Compound, Space group, Case, Functional, Result
O3 Sr1 Tc1, C2/m, -, r2SCAN, "unit-cell parameter a 12.62 Å; lattice parameter b 5.784 Å; c-axis length 4.251 Å; density ρ 5.162 g/cc; average nearest-neighbour interatomic distance 2.012 Å; ∠(a, c) of the conventional cell 104.4 deg"
Ir1 Mo1 V2, Fm-3m, "Sn_V center, sublattice concentration 1/16", r2SCAN, unit-cell parameter a 6.088 Å; average nearest-neighbor distance at the 8-coordinate dopant site 2.706 Å; relative change in volume per atom 1.505 %
C1 N1 Nb1 Ta1, P3m1, "B_C center, sublattice concentration 1/9", r2SCAN, unit-cell parameter a 3.007 Å; c-axis length 5.737 Å; average nearest-neighbor distance at the 6-coordinate dopant site 2.261 Å; relative change in volume per atom 0.632 %
Mg3 Ru1 Sc2, P4/mmm, "Cd_Mg center (next to 12 Mg), sublattice concentration 1/27", r2SCAN, unit-cell parameter a 3.245 Å; c-axis length 11.86 Å; average nearest-neighbor distance at the 12-coordinate dopant site 3.121 Å; relative change in volume per atom -0.378 %
Ba6 In2 O1, P21/c, -, r2SCAN, unit-cell parameter a 8.043 Å; lattice parameter b 8.034 Å; c-axis length 13.86 Å
ordered GaAs0.75Sb0.25, P1, -, r2SCAN, unit-cell parameter a 4.079 Å; lattice parameter b 7.067 Å; c-axis length 14.05 Å
Mg2AgGaTe4, I-42m, -, r2SCAN, unit-cell parameter a 6.432 Å; c-axis length 12.46 Å
Ba1 Pt4 Si4, I4/m, -, r2SCAN, unit-cell parameter a 8.503 Å; c-axis length 4.604 Å; density ρ 10.28 g/cc; average nearest-neighbour interatomic distance 2.496 Å; shortest nearest-neighbor distance 2.398 Å
Cd7 S7 Te1 Zn1, R3m, -, r2SCAN, unit-cell parameter a 4.164 Å; c-axis length 82.23 Å
ScTiCu4GaAl, P4/mmm, -, r2SCAN, unit-cell parameter a 4.276 Å; c-axis length 6.075 Å
Ge1 Ni3 Se4, I-42m, -, r2SCAN, unit-cell parameter a 5.402 Å; c-axis length 10.81 Å; density ρ 5.946 g/cc; average nearest-neighbour interatomic distance 2.320 Å; shortest nearest-neighbor distance 2.299 Å
Ge1 Pd1 Ti1, P-62m, "Nb_Pd center, doped with 5.56% niobium", r2SCAN, unit-cell parameter a 6.688 Å; c-axis length 3.626 Å; average nearest-neighbor distance at the 4-coordinate dopant site 2.648 Å; relative change in volume per atom 0.341 %
UO2, Fm-3m, "Cl substituting for O, 1 in 16", PBEsol, unit-cell parameter a 5.439 Å; average nearest-neighbor distance at the 4-coordinate dopant site 2.504 Å; relative change in volume per atom 4.736 %
P2 Sb1 Sn4, R-3m, -, PBEsol, unit-cell parameter a 4.069 Å; c-axis length 35.94 Å; density ρ 6.366 g/cc; average nearest-neighbour interatomic distance 2.800 Å; shortest nearest-neighbor distance 2.704 Å
Al5 Ga4 Zn1, P-1, "Sn_Ga center (site 2 of 2), sublattice concentration 1/20", PBEsol, unit-cell parameter a 2.912 Å; lattice parameter b 2.894 Å; c-axis length 19.75 Å; average nearest-neighbor distance at the 12-coordinate dopant site 2.984 Å; relative change in volume per atom 1.410 %
RbAg3S2, C2/m, "I substituting for S (site 2 of 2), 1 in 12", PBEsol, unit-cell parameter a 15.92 Å; lattice parameter b 4.215 Å; c-axis length 8.800 Å; average nearest-neighbor distance at the 4-coordinate dopant site 3.025 Å; relative change in volume per atom 2.594 %